| compound | symmetry | system | functional | remark | result |
|---|---|---|---|---|---|
| cubic antiperovskite Sr₃SnO | - | -3% [110] uniaxial strain | PET-MAD-S 1.6 (machine-learned potential) | - | elastic strain energy 7.273 meV per atom; uniaxial stress (tension positive) -2.889 GPa |
| HfTi3O8 | Cm | -3.6% biaxial strain in the (001) plane, other dimensions held | GFN1-xTB (tight binding) | - | elastic strain energy 30.21 meV per atom; average in-plane stress (tensile positive) -13.10 GPa |
| monoclinic YSc₆InN₈ | #12 | +3% biaxial strain parallel to (001) | PET-OMAD-S (machine-learned potential) | - | elastic strain energy 25.00 meV per atom; average in-plane stress (tensile positive) 10.69 GPa |
| orthorhombic InGaN₂ | #26 | -1% [001] uniaxial strain | PBE | - | elastic strain energy 1.089 meV per atom |
| monoclinic Ti₃VC₂N₂ | #8 | -2.4% biaxial strain parallel to (001) | PET-MAD-S 1.6 (machine-learned potential) | - | elastic strain energy 20.39 meV per atom; average in-plane stress (tensile positive) -14.65 GPa |
| γ-Nb₄N₃ | #139 | applied [110]–[001] shear of +1.2% | PET-MAD-S 1.6 (machine-learned potential) | - | elastic strain energy -0.063 meV per atom; shear stress component 0.328 GPa |
| α-NaS | #189 | +3% strain along [11-20], no Poisson relaxation | PBE | doubtful: it includes the strain energy of another functional's geometry | elastic strain energy -1.549 meV per atom |
| hexagonal Au₂CuSn₃ | #193 | ε_biax = +3% in the (0001) plane, all other strains zero | PET-MAD-S 1.6 (machine-learned potential) | - | elastic strain energy 18.29 meV per atom; average in-plane stress (tensile positive) 4.158 GPa |